DFT results

| formula | symmetry | theory | remark | result |
|---|---|---|---|---|
| Bi<sub>2</sub>Fe<sub>2</sub>O<sub>5</sub> | P-3 | r2SCAN+U+rVV10 | the magnetic order is undecided | largest atomic moment 4.05 μB; magnetisation 0.00 T; size of the spin polarisation at Fermi level 0.00 %; lead of parallel spins over the best other order -163 meV per magnetic atom |
| LiCo<sub>3</sub>C | Pm-3m | r2SCAN meta-GGA | - | largest atomic moment 1.55 μB; magnetisation 1.00 T; size of the spin polarisation at Fermi level 32 %; lead of parallel spins over the best other order 7 meV per magnetic atom |
| FeGaAlRhO<sub>6</sub> | P3m1 | r2SCAN+U | - | largest atomic moment 3.66 μB; magnetisation 0.00 T; lead of parallel spins over the best other order -308 meV per magnetic atom |
| MnGeO<sub>4</sub> | I4<sub>1</sub>md | HSE06 hybrid DFT | - | largest atomic moment 2.57 μB; magnetisation 0.00 T; lead of parallel spins over the best other order -13 meV per magnetic atom |
| Ba<sub>3</sub>Nb<sub>2</sub>Tc<sub>2</sub>O<sub>12</sub> | Pn-3m | HSE06 hybrid DFT | - | largest atomic moment 1.67 μB; magnetisation 0.00 T; lead of parallel spins over the best other order -87 meV per magnetic atom |
| Sr<sub>2</sub>NiRh<sub>2</sub> | P-3m1 | r2SCAN meta-GGA | the magnetic order is undecided | largest atomic moment 0.56 μB; magnetisation 0.00 T; size of the spin polarisation at Fermi level 0.00 %; lead of parallel spins over the best other order -1 meV per magnetic atom |
| TaB6 | P3m1 | r2SCAN meta-GGA | the magnetic order is undecided | largest atomic moment 0.10 μB; magnetisation 0.02 T; size of the spin polarisation at Fermi level 25 % |
| PtHfIrO<sub>6</sub> | Pmn2<sub>1</sub> | r2SCAN meta-GGA | the magnetic order is undecided | largest atomic moment 0.27 μB; magnetisation 0.02 T; size of the spin polarisation at Fermi level 5 %; lead of parallel spins over the best other order -2 meV per magnetic atom |